Calculations on HI* dissociation to H* + I* on I-precovered (5.2 nm⁻²) Si-terminated NbSi2(10-12) (1.53 nm² cell) with r²SCAN+rVV10//rev-vdW-DF2 (remark: the same calculation in rev-vdW-DF2 missed its lab check on clean surfaces' barriers; the surface itself rearranges; the saddle is mainly another motion than the bond's breaking) yield a barrier height from the adsorbed reactant to the transition state of 0.18 eV, a reverse Ea relative to isolated adsorbed products of 1.38 eV and a change in transition-state energy from the clean surface, with both energies relative to the gas of 0.05 eV.
With r2SCAN, we obtain for an O atom (bonded to 1 In and 2 Ga; to 2 In and 2 Ga without the defect; 2.63 Å from the defect) at interstitial H (charge -1; as a hydroxyl; nearest metals In at 2.6 Å, In at 2.8 Å, In at 2.8 Å, In at 2.8 Å and Ga at 2.8 Å) in amorphous indium gallium oxide with an atomic In:Ga ratio of 2:1 (remark: such values missed their lab check; a learned potential made the glass; metals trap two of the electrons, and in HSE06 such forms are almost never as stable as charge +1; includes a lasting rearrangement of the glass) a ¹⁷O quadrupolar coupling constant C_Q of 5.14 MHz and an EFG tensor asymmetry of 0.25.
Calculations on the recoil ejection of TiH from the surface of bare TiN(100) + 1.4 H/nm² (kick along the outward normal to the group TiH as a whole, which has 5 Ti-N bonds to the surface and whose Ti lies 1.75 Å below the highest atom, 0.71 nm² cell at 0 K, one trajectory after a recoil of 8.95 eV) with r²SCAN molecular dynamics yield a force pulling the TiH fragment back toward the surface at 119.8 fs of 0.43 eV/Å and a force pulling the TiH fragment back toward the surface at 157.3 fs of 0.26 eV/Å.
Calculations on the decomposition of surface-bound Al(N(CH3)3) to an adsorbed aluminum atom and adsorbed N(CH3)3 on the platinum (111) surface with RPBE//rev-vdW-DF2 yield a barrier height from the adsorbed reactant to the transition state of 1.52 eV.